Calculated properties

ScNi$_{2}$Al$_{3}$ (P4/mmm) by r²SCAN → bulk elastic modulus 118 GPa
Cs2Ba2Cr3F12 (C2/m) by GGA-PBE → E$_{f}$ -2.8 eV/atom